Computed values

Crystal; Case; Theory; Remark; Result
zinc-blende ZnS(110), with one H2S for each top Zn, a third of them split into SH and H; reaction S-H* + MoO2Cl2 → S-MoO2Cl* + HCl (first ligand exchange), A = 1.22 nm² per surface cell; RPBE//r²SCAN+rVV10; "not checked against measurements; the reference surface relaxed to a lower form"; "adsorption energy before reaction (negative if bound) 0.21 eV; reaction energy (from the separated reactants to the separated products) 0.30 eV; reaction energy (from the separated reactants to the separated products, at the best site found) 0.28 eV; reaction energy (from the separated reactants to the adsorbed products, before desorption) 0.46 eV; desorption energy of the gaseous product -0.17 eV"
amorphous MoO3 with 4.1 OH per nm² (a model of molybdenum's native oxide); "tetrakis(dimethylamido)hafnium adsorbed on a full inhibitor layer of (dimethylamino)trimethylsilane (bound by SiMe3(NMe2) + H* → SiC3H9* + C2H7N; 2.7 per nm²), less one molecule per cell,, 1.46 nm² cell"; optB88-vdW//r²SCAN+rVV10; "not checked against measurements; its electronic state is in doubt; one patch of a glass that a learned potential made"; molecular adsorption energy (negative if bound) -1.72 eV
amorphous SiO₂ surface with an OH density of 4.1 nm⁻²; "reaction O-H* + HfCp2Cl2 → O-Hf(C5H5)2Cl* + HCl (HfCp2Cl2 = dichlorobis(cyclopentadienyl)hafnium) at a full inhibitor layer of (dimethylamino)trimethylsilane (bound by SiMe3(NMe2) + H* → SiC3H9* + C2H7N; 2.8 per nm²), less one molecule per cell,, lateral cell area 1.45 nm², under 10 Pa of gas"; transition-state theory on ωB97M-V//r²SCAN+rVV10; "not checked against measurements; one patch of a glass that a learned potential made; the slab has a lower form; with estimated vibrations"; "log10 of the net rate per site in s⁻¹, ignoring competing reactions (150 °C) -8.6; log10 of the net rate per site in s⁻¹, ignoring competing reactions (250 °C) -7.3; log10 of the net rate per site in s⁻¹, ignoring competing reactions (350 °C) -6.4"
c-[CH(SiH₃)CHCHCHCH] adsorbed on NiSi₂(111) with Si termination; -; r²SCAN+rVV10//rev-vdW-DF2; the same calculation in rev-vdW-DF2 missed its lab check on binding energies; "harmonic free energy of adsorption at 10 Pa (200 °C) -0.07 eV; harmonic free energy of adsorption at 10 Pa (300 °C) 0.22 eV; harmonic free energy of adsorption at 10 Pa (400 °C) 0.50 eV"